Simulation summary

With rev-vdW-DF2, we obtain for Ru(Me-amd)2(CO)2 adsorbed on Al/Ru-terminated RuAl(110) (Me-amd: N,N'-dimethylacetamidinate) (remark: this method missed its lab check on binding energies; some starts fell apart, so it may be short-lived) an adsorption Gibbs free energy ΔG<sub>ads</sub>(T, p) at T = 200 °C and p = 10 Pa, harmonic approximation of -2.22 eV, an adsorption Gibbs free energy ΔG<sub>ads</sub>(T, p) at T = 300 °C and p = 10 Pa, harmonic approximation of -1.78 eV and an adsorption Gibbs free energy ΔG<sub>ads</sub>(T, p) at T = 400 °C and p = 10 Pa, harmonic approximation of -1.34 eV.